| Formula | Symmetry | System | Theory | Remark | Mean electron effective mass [electron masses] |
|---|---|---|---|---|---|
| ZrSn2GeO8 | I-4 | - | PBE | - | 0.27 |
| SnGeS2 | Pmc2_1 | 2D sheet, 3 layers | rev-vdW-DF2 | - | 0.64 |
| cesium strontium chloride (CsSrCl3) | Cmcm | - | PBE | - | 0.43 |
| InGaSSe | R3m | 2D sheet, 1 layer | PBE+D3(BJ) | - | 0.18 |
| CsRbPdHgI6 | I-4m2 | - | PBE | doubtful | 0.44 |
| Cd4STe3 | Pmm2 | - | LDA | - | 0.05 |
| beta-GaS | P63/mmc | sheet, 3 layers | r2SCAN+rVV10 | - | 0.52 |
| Li6Cl4IBr | Cmmm | - | PBEsol+D3(BJ) | doubtful | 0.40 |
| TiV2WO10 | Pmn21 | - | PBEsol | doubtful | 1.51 |
| CsRbScInF6 | F-43m | - | PBE | - | 1.00 |
| germanium disulfide (GeS2) | P4_2/nmc | 2D sheet, 2 layers | PBEsol+D3 | - | 0.25 |
| Mo4SSe4Te3 | Pm | - | rev-vdW-DF2 | - | 0.59 |
| W2MoS4Se2 | Cm | - | rev-vdW-DF2 | - | 0.57 |
| Mo2SSe3 | Cm | sheet, 3 layers | r2SCAN+rVV10 | doubtful | 0.71 |
| Ga2Al2BiAs3 | Fmm2 | - | PBE | - | 0.03 |
| Li3AlGa2O6 | C2/m | - | PBE | - | 0.46 |